Simulation summary

r²SCAN+D4 run on cubic Cu3TaTe4 (P-43m) finished: calculated band gap = 1.3 eV
DFT-r2SCAN run on Eu2O2Br (I4/mmm) finished: V/N = 21 Å^3/atom
LDA against the same mixture run on Nd3CuAl5 (P2/m), compare: mixture finished: LDA energy relative to the mixture of competing phases = 42 meV atom⁻¹
DFT-r2SCAN run on hexagonal BaFe2Al9 (P6/mmm) finished: maximum local magnetic moment = 1.19 μ_B, saturation magnetic polarisation J_s = 0.00 T, abs(P(E_F)) = 0.0 %, lowest energy among non-FM spin configurations, referenced to FM = -29 meV per magnetic atom